| formula | space group | system | functional | result |
|---|---|---|---|---|
| AuAg12Sn6 | R-3, rhombohedral | neutral O in an interstitial position, cell size N_atoms = 38 | HSE06 | N(E) within ~0.4 eV of EF 0.275 states/eV per atom |
| Co3Pt4Ni | I4/mmm, tetragonal | neutral Co vacancy (next to 4 Ni and 8 Pt), cell size N_atoms = 32 | r²SCAN+rVV10 | N(E) within ~0.4 eV of EF 0.812 states/eV per atom; spin polarisation in the vicinity of the Fermi level -58.99 %; total magnetization of the cell 32.78 μB; largest single-site spin moment (m_max) 2.244 μB |
| 2H-silver aluminate | - | S incorporated on the O sublattice, x_S = 25% | r²SCAN | calculated E_gap (HOMO-LUMO) 0.000 eV |
| KSrSb(10-10) | P63/mmc, hexagonal | film 10.0 angstroms in thickness | r²SCAN+D3(BJ)-ATM+SOC | ionization energy 3.65 eV |
| Ta4CrW3N4 | I4mm | - | HSE06 | volume 12.0 A^3/atom |
| AgCuTeO | P4/nmm | (100) surface, 7.5 Å film | r²SCAN | work function φ 5.27 eV |
| Co2PdNi6(001) | C2/m, monoclinic | film 7.1 angstroms in thickness | SevenNet-l3i5 (machine-learned potential) | E_surf 2.88 J/m^2 |
| SnSi5C6 | P-4m2, tetragonal | Sb incorporated on the Sn sublattice, 1/4 substitution | HSE06 | calculated largest spacing between adjacent energy levels near the Fermi level 1.815 eV; calculated E_gap (HOMO-LUMO) 0.000 eV |
| CaPtP | P-6m2 | (11-20) surface, 16.1 Å film | r²SCAN | work function φ 3.89 eV |
| Cs2MoOBr5 | I4mm | (100) surface, 3.7 Å film | PBEsol | ionization energy 5.24 eV |
| Al2SiTe(110) | I-42d, tetragonal | film 14.7 angstroms in thickness | mBEEF | EA 4.51 eV |
| ordered CdSe0.5Te0.5(100) | P4/nmm, tetragonal | film 6.2 angstroms in thickness | r²SCAN | avg. NN distance rNN 2.732 Å; distance between the top and bottom atomic planes of the slab 4.421 Å; shortest interatomic contact 2.606 Å |